When BaZn3(BO3)2F2 (P-3) is calculated with r2SCAN, the elastic stiffness constant C11 is 248 GPa, the elastic stiffness constant C12 is 114 GPa, the elastic stiffness constant C13 is 42.9 GPa, the elastic stiffness constant C33 is 90.7 GPa, the elastic stiffness constant C44 is 32.6 GPa and the elastic stiffness constant C14 is -6.5 GPa.
When Hf3TiN4 (R-3m) is calculated with r2SCAN, the elastic stiffness constant C11 is 498 GPa, the elastic stiffness constant C12 is 144 GPa, the elastic stiffness constant C13 is 187 GPa, the elastic stiffness constant C33 is 463 GPa, the elastic stiffness constant C44 is 205 GPa and the elastic stiffness constant C14 is -42.8 GPa.
When Rb3VS4 (Pnma, No. 62) is calculated with r2SCAN+rVV10, the elastic stiffness constant C44 is 8.5 GPa, the elastic stiffness constant C55 is 9.6 GPa and the elastic stiffness constant C66 is 8.6 GPa.
When TiSn(PO4)2 (P2_1/m, No. 11) is calculated with r2SCAN+rVV10, the elastic stiffness constant C11 is 94.9 GPa, the elastic stiffness constant C12 is 13.4 GPa, the elastic stiffness constant C13 is 39.7 GPa, the elastic stiffness constant C22 is 165 GPa, the elastic stiffness constant C23 is 72.8 GPa and the elastic stiffness constant C33 is 75.7 GPa.
When NiGeF6 (R-3) is calculated with r2SCAN+U, the elastic stiffness constant C15 is -11.0 GPa.
We ran r2SCAN on NiRhAs6 (C2/m) and found that its elastic stiffness constant C11 is 202 GPa, its elastic stiffness constant C12 is 61.2 GPa, its elastic stiffness constant C13 is 75.2 GPa, its elastic stiffness constant C22 is 214 GPa, its elastic stiffness constant C23 is 67.2 GPa and its elastic stiffness constant C33 is 203 GPa.
When L21 Ru2MnGa is calculated with r2SCAN, the elastic stiffness constant C11 is 349 GPa, the elastic stiffness constant C12 is 163 GPa and the elastic stiffness constant C44 is 166 GPa.
When Y2RuPtAl4 (Amm2) is calculated with r2SCAN, the elastic stiffness constant C44 is 29.0 GPa, the elastic stiffness constant C55 is 52.4 GPa and the elastic stiffness constant C66 is 86.6 GPa.
When ThSe2 (Pnma) is calculated with r2SCAN+rVV10, the elastic stiffness constant C44 is 22.0 GPa, the elastic stiffness constant C55 is 34.0 GPa and the elastic stiffness constant C66 is 47.9 GPa.
When CoIr5 (C2/m, No. 12) is calculated with r2SCAN, the elastic stiffness constant C46 is 21.2 GPa.
We ran r2SCAN on Ni3ZnGa3 (Ia-3d, No. 230) and found that its elastic stiffness constant C11 is 230 GPa, its elastic stiffness constant C12 is 113 GPa and its elastic stiffness constant C44 is 90.0 GPa.
When Na3GaF6 (P2_1/c, No. 14) is calculated with r2SCAN, the elastic stiffness constant C46 is -2.3 GPa.